Calculated properties

Within r²SCAN, Ca5Pt2Sn (I4/mcm) is found to have a density of states at the Fermi level of 0.51 per eV per atom.
Within r²SCAN, the Pd-Zn-Al compound Pd₅ZnAl₂ (I4/mmm, No. 139) is found to have a density of states at the Fermi level of 0.33 per eV per atom.